Simulation summary

r2SCAN (on a learned potential's structures, which DFT didn't relax again where its forces were small, with any size correction from that potential's own relaxations) run on Sc₃Ti₂Ge₃ (P6₃/mcm, hexagonal), ion: Ti, by: vacancy, directions: 1 finished: migration barrier for Ti by vacancies along the easiest path = 1.70 eV